TaWSe3Te [P3m1], strained +1.5% in shear between [0001] and [1-100]; rVV10 (remark: without LO-TO splitting); top zone-centre optical mode 273 cm^-1
InB5P6 [R3]; DFT (PBEsol); K_0 137 GPa
NiAlGe (nickel aluminum germanide) [F-43m], P = 16 GPa; DFT (r2SCAN); volume 13.2 Å3/atom
intermetallic InCu2Sn4 [R-3m], ε_biax = -2% in the (11-20) plane; HSE12; computed band-gap energy 0.00 eV